PBEsol run on HfAlNbN3 (No. 156) finished: formation energy = -1.38 eV per atom
PBEsol run on Sc6In2N (No. 225) finished: formation energy = -0.82 eV per atom
vdW-DF-C09 run on Pb3SiSe (No. 74) finished: formation energy = 0.14 eV per atom
SevenNet-0 (machine-learned potential) run on Na2MgCdF6 (No. 146) finished: formation energy = -2.78 eV per atom